First-principles data

Crystal, Symmetry, Case, Functional, Result, observed
hexagonal delafossite CuYO2, -, "La_Y, substituted fraction x = 1/8", r2SCANh, calculated max. energy gap near EF 3.610 eV; calculated HOMO-LUMO gap 3.610 eV, undoped CuYO2 (phase not stated): optical gap 3.5 eV
TaVO5, Pnma, -, B3PW91, calculated max. energy gap near EF 3.827 eV; calculated HOMO-LUMO gap 3.827 eV, -
orthorhombic Rh3Mg2Si, #65, -, DFT-r2SCAN, volume per atom 13.8 Å³/atom, -
tetragonal InSc2MgN, #123, "neutral In_Sc, calculated in a cell of 30 atoms", DFT-PBEsol, density of states within about 0.4 eV of the Fermi energy 0.273 states/eV per atom, -
orthorhombic AgCaGe2, #62, -, DFT-PBEsol, elastic-constant Debye temperature TD 259.4 K, -
triclinic Al2Ga5As5Sb2, #1, "Hg_Ga (site 1 of 5), substituted fraction x = 1/10", DFT-r2SCAN, "a 4.083 Å; b-axis length 9.273 Å; lattice parameter c 10.14 Å; doped-site bond distance d_avg, averaged over the 4 nearest neighbours 2.626 Å; relative variation of the volume per atom 1.288 %", -
BaPtO3, C2/m, -, DFT-PBEsol, volume per atom 15.1 Å³/atom, -
CaCu3S3, R-3, "Mg substituting for Ca, 1 in 4", DFT (LDA), density of states within about 0.4 eV of the Fermi energy 0.587 states/eV per atom, -